1. gaseous Cr(CO)4(N2)⁻, doublet, anion of: tetracarbonyl(dinitrogen)chromium: ωB97X-D3(BJ) max. bond angle C-Cr-N 163 degrees